First-principles data

| Compound | Symmetry | Theory | Vibrational free energy at 50 K [meV/atom] | Vibrational free energy at 100 K [meV/atom] | Vibrational free energy at 200 K [meV/atom] | Vibrational free energy at 298 K [meV/atom] | Vibrational free energy at 600 K [meV/atom] | Vibrational free energy at 1000 K [meV/atom] |
|---|---|---|---|---|---|---|---|---|
| Co₂Mn₃O₈ | Pmn2₁, orthorhombic | r²SCAN+U | 76 | 76 | 70 | 57 | -14 | -164 |
| As₂BaCu₂ | I4/mmm, tetragonal | DFT (r2SCAN) | 21 | 15 | -11 | -49 | -209 | -481 |